DFT results

When rhombohedral barium metatitanate (at a pressure of 4 GPa) is calculated with PET-MAD-S 1.6 (machine-learned potential), the enthalpy relative to the Pm-3m structure is -3.49 meV/atom.